{"compound": "Sm4ThCo2B6", "space_group": "R-3m", "method": "DFT (r2SCAN)", "formation energy [eV per atom]": -0.47}
{"compound": "Tl2ZnBr4", "space_group": "Fd-3m", "method": "r²SCAN+rVV10", "formation energy [eV per atom]": -0.93}
{"compound": "MgTi2TaN5", "space_group": "Cm", "method": "DFT (PBEsol)", "formation energy [eV per atom]": -1.34}
{"compound": "rubidium auride", "space_group": "Pnma", "method": "r²SCAN+rVV10", "formation energy [eV per atom]": -0.26}
{"compound": "TcO(SO4)", "space_group": "C2/c", "method": "DFT (r2SCAN)", "formation energy [eV per atom]": -1.36}
{"compound": "Cs2GaAlH4", "space_group": "Pmc21", "method": "DFT (r2SCAN)", "formation energy [eV per atom]": -0.29}
{"compound": "Zr5Sn2Te3S9", "space_group": "Pm", "system": "treated as non-magnetic", "method": "r²SCAN+rVV10", "formation energy [eV per atom]": -1.35}
{"compound": "NiV(BO3)2", "space_group": "R-3", "method": "r²SCAN+U", "formation energy [eV per atom]": -2.32}
{"compound": "Ta3RhC2", "space_group": "P63/mmc", "method": "DFT (r2SCAN)", "formation energy [eV per atom]": -0.61}
{"compound": "Cs4CuO4", "space_group": "P-1", "method": "DFT (r2SCAN)", "formation energy [eV per atom]": -1.09}
{"compound": "Ti2GeH", "space_group": "I4/mcm", "method": "DFT (r2SCAN)", "formation energy [eV per atom]": -0.69}
{"compound": "CS3Cl4", "space_group": "P-1", "method": "r²SCAN+rVV10", "formation energy [eV per atom]": -0.06}
{"compound": "Y2CrO5", "space_group": "Pnma", "method": "r²SCAN+U", "formation energy [eV per atom]": -3.28}
{"compound": "TaCo2Ir", "space_group": "P4/mmm", "method": "DFT (r2SCAN)", "formation energy [eV per atom]": -0.31}
{"compound": "MnAl3O6", "space_group": "P1", "method": "r²SCAN+U", "formation energy [eV per atom]": -3.01}
{"compound": "In3SnTeBr3", "space_group": "Pmm2", "method": "HSEsol", "formation energy [eV per atom]": -0.55}
{"compound": "Yb2NiSi", "space_group": "R3m", "method": "DFT (PBE)", "formation energy [eV per atom]": -0.47}
{"compound": "KLuCl4", "space_group": "P2/c", "method": "DFT (PBE)", "formation energy [eV per atom]": -2.21}
{"compound": "RbFe(SeO3)2", "space_group": "P63mc", "method": "r²SCAN+U", "formation energy [eV per atom]": -1.36}
{"compound": "silver iodide", "space_group": "P-3m1", "method": "r²SCAN+rVV10", "formation energy [eV per atom]": -0.27, "lab value": "AgI (phase not stated): formation enthalpy = -62.38 kJ/mol (298 K)"}
{"compound": "Co3Fe2GeO8", "space_group": "R3m", "method": "r²SCAN+U", "formation energy [eV per atom]": -1.58}
{"compound": "Tb2AuGe6", "space_group": "Amm2", "method": "DFT (PBEsol)", "formation energy [eV per atom]": -0.46}
{"compound": "Ba4Gd2Co2O11", "space_group": "C2", "method": "DFT (r2SCAN)", "formation energy [eV per atom]": -2.63}
{"compound": "CuBe2AlSe4", "space_group": "I-42m", "method": "hybrid DFT (HSE06)", "formation energy [eV per atom]": -0.85}
{"compound": "BaBiO2Br", "space_group": "Cmcm", "method": "hybrid DFT (HSE06)", "formation energy [eV per atom]": -1.99}
{"compound": "CuHgSCl", "space_group": "Pmma", "method": "r²SCAN+D3", "formation energy [eV per atom]": -0.49}
{"compound": "Cu2GeTe3", "space_group": "Cc", "method": "DFT (r2SCAN)", "formation energy [eV per atom]": -0.12, "lab value": "Cu2GeTe3 (phase not stated): formation enthalpy = -92 kJ/mol (298 K, EMF)"}
{"compound": "α-LiSiON", "method": "DFT (r2SCAN)", "formation energy [eV per atom]": -2.04}
{"compound": "CaThN2", "space_group": "I41/amd", "method": "HSE06+D3", "formation energy [eV per atom]": -1.62}
{"compound": "Al3SbSe4", "space_group": "P21/m", "method": "r²SCAN+rVV10", "formation energy [eV per atom]": -0.82}
{"compound": "SrNi5Sb3", "space_group": "Cmcm", "method": "DFT (r2SCAN)", "formation energy [eV per atom]": -0.37}
{"compound": "C3H3S2Cl", "space_group": "Cmcm", "method": "r²SCAN+D4", "formation energy [eV per atom]": -0.04}